Simulation summary

crystal & symmetry & method & calculated band gap [eV] \\
\hline
YSb$_{3}$S$_{6}$ & P2$_{1}$/m & r²SCAN+rVV10 & 1.1 \\